DFT results

With LDA, we obtain for Pb$_4$Sn$_3$Te$_7$ (space group No. 160) a calculated band gap of 0.4 eV.
Calculations on Ge$_3$Se$_4$ (space group No. 12) (-0.8% biaxial strain in the (010) plane) with MACE-MPA-0 (machine-learned potential) yield a volume of 23 Å³ per atom.
With WC, we obtain for Pd$_5$Ge (space group No. 12) (remark: doubtful: it includes the strain energy of another functional's geometry) a formation energy of -0.3 eV per atom.
With r2SCAN+D3(BJ), we obtain for C$_8$O$_4$S$_2$ (space group No. 29) a hole mass (harmonic mean over directions) of 2.531 m_e.
With LDA, we obtain for W$_3$MoS$_7$Te (space group No. 156) (remark: doubtful: the gap is so narrow that the bands may be inverted) a hole mass (harmonic mean over directions) of 1.147 m_e.
With r2SCAN+D3(BJ), we obtain for C$_6$H$_{10}$N$_{22}$O$_4$ (space group No. 2) (at 3 GPa) a density of 2.098 g/cm³, a mean distance to the nearest neighbour of 1.194 Å, a shortest distance from C to its first shell of neighbours of 1.299 Å, a longest distance from C to its first shell of neighbours of 1.426 Å and a change in volume of -13.50 %.
With r²SCAN, we obtain for a sheet of CdBr$_2$ (remark: doubtful) a hole mass (harmonic mean over directions) of 0.972 m_e.
In experiments on Ta (Im-3m), the density is 16600 kg/m³ (at STP). Calculations on face-centered cubic Ta with r²SCAN yield a density of 16.08 g/cm³, a mean distance to the nearest neighbour of 2.979 Å, a lattice constant a of 4.213 Å and a mean distance from the Ta site to its 12 nearest neighbours of 2.979 Å.
Calculations on TmAuGe (space group P63mc) with SevenNet-l3i5 (machine-learned potential) yield a volume of 21 Å³ per atom.
As measured, MgGeO3 (ilmenite, R-3) has a density of 4.97 g/cm³. Calculations on MgGeO3 (space group R-3) (R-3 order with 62% unlike pairs) with HSE06 yield a density of 4.892 g/cm³, a mean distance to the nearest neighbour of 1.854 Å, a lattice constant a of 5.008 Å and a lattice constant c of 27.18 Å.
With HSE06, we obtain for RbIF (space group No. 139) a calculated smallest direct gap of 2.785 eV, a shear modulus (Hill average) of 5.05 GPa, a Young's modulus (Hill average) of 13.84 GPa, an elastic constant C11 of 27.70 GPa, an elastic constant C12 of 5.37 GPa and an elastic constant C13 of 12.54 GPa.
Calculations on Cs$_2$NaLi$_2$Br$_5$ (space group No. 1) (+3% uniaxial strain along [100]) with r²SCAN yield a mean electron effective mass of 0.39 electron masses.
With r²SCAN, we obtain for BaCa2NP (space group P4/mmm) (remark: doubtful: the gap is so narrow that the bands may be crossed or inverted) a calculated smallest direct gap of 0.030 eV.
With vdW-DF-cx, we obtain for SbSe$_2$ (space group No. 166) a density of states within about 0.2 eV of the Fermi level of 0.626 states/eV per atom.
With r²SCAN, we obtain for MgMnO2 (space group P21/m) (+1.5% shear strain between [100] and [010]) a mean distance to the nearest neighbour of 2.117 Å, a shortest distance from Mg to its first shell of neighbours of 2.095 Å and a longest distance from Mg to its first shell of neighbours of 2.158 Å.
Calculations on rocksalt ZnTe (space group No. 225) with PBEsol yield a density of states within about 0.2 eV of the Fermi level of 0.505 states/eV per atom and a mean Fermi velocity of 6.704 10⁵ m/s.